Calculated properties

Calculations on the (001) face of orthorhombic Nb2PdTa2 [Fmmm, no. 69] with DFT-r2SCAN yield a surface energy of 1.8 J/m². With DFT-r2SCAN, we obtain for the (100) surface of Nb6RuPd [Pm-3] an adsorption energy of whole H2O in r2SCAN of -0.96 eV. Calculations on the (100) face of layered perovskite MoO4Sr2 [I4/mmm, no. 139] with DFT-PBEsol yield a work function of 1.8 eV. Calculations on monoclinic Cr3KO8 [C2/m, no. 12] with DFT-HSE06 yield a net magnetic moment of 0.0 μB per atom. With DFT-HSE06, we obtain for monoclinic O32PbSr7Ti12 [Cm, no. 8] a formation energy of -3.1 eV per atom. With r2SCAN, against HSE06's band edges, we obtain for Ag_i in rhombohedral ordered In1.5Al0.5O3 [R-3, no. 148] a defect's deepest level, from the nearer band edge of 1.03 eV. Calculations on Li_i in tetragonal N5Ta4 [I4/m, no. 87] with DFT-r2SCAN yield a binding energy of one added Li atom of 1.08 eV, a voltage for one added Li atom of 1.08 V, a volume that one added Li atom takes up of 1.4 Å³ and a change of the cell's net moment with one Li atom added of 0.00 μB. With r2SCAN+U+rVV10, we obtain for rhombohedral BaNi4O8 [R-3m, no. 166] a net magnetic moment of 0.0 μB per atom.